Simulation summary

According to hybrid DFT (HSE06), Cs2LiVI6 (P-3m1) (+3% uniaxial strain along [0001], other dimensions held) has a magnetization M of 0.20 Bohr magnetons per atom.
At the DFT (r2SCAN) level, Rh3Cu2 (#166) shows a ΔE_f of 0.04 eV atom⁻¹.
At the hybrid DFT (HSE06) level, Cd2MnPN4 (#38) (with the lattice vectors of Zn2MnPN4) shows a magnetization M of 0.00 Bohr magnetons per atom.
According to DFT (LDA), La4Cd4SiGe3 (#5) has an electronic density of states near the Fermi level (within about 0.4 eV) of 0.559 states/eV per atom.
At the DFT (r2SCAN) level, NbRhCu4 (#216) shows a ΔE_f of -0.14 eV atom⁻¹.
At the mBJ level, paraelectric barium monoaluminate (+1.2% equibiaxial strain in (0001)) (remark: doubtful) shows a hole effective mass (harmonic mean over directions) of 3.506 m_0.
At the PET-MAD-S 1.6 (machine-learned potential) level, YInS2 (#166) shows a ΔE_f of -1.66 eV atom⁻¹.
Experiment gives unstrained Au (Fm-3m) a refractive index of 0.2 (at 600 nm, interference layer reflectometry). According to DFT (r2SCAN), gold (+0.75% equibiaxial strain in (111)) (remark: doubtful: two programs disagree under PBEsol) has a power reflection coefficient at 589 nm of 73.77 %, a real part of the complex refractive index at 589 nm of 0.663, an imaginary refractive index (589 nm) of 2.709 and a real part of the complex refractive index at 193 nm of 1.688.
According to SOGGA11-X, InGa2Al3P6 (P3m1) has a calculated E_g of 3.79 eV.
At the DFT-PBEsol level, Ca4As2BrI (#166) shows a ΔE_f of -1.56 eV atom⁻¹.
At the MS2 level, CaF2-type iron disilicide (+1% equibiaxial strain in (111)) shows an electronic density of states near the Fermi level (within about 0.2 eV) of 0.882 states/eV per atom and a mean magnitude of the group velocity on the Fermi surface of 4.091 10⁵ m/s.
According to DFT-PBEsol, LaCoPtSi2 (#129) (with the lattice vectors of LaIrPtSi2) has a second-order elastic constant C13 of 93.74 GPa, a second-order elastic constant C33 of 158.9 GPa, a second-order elastic constant C44 of 68.75 GPa, a largest local magnetic moment (spin contribution) of 0.477 μ_B, a ν_H of 0.298 and an isotropic aggregate V_P of 4.770 km s⁻¹.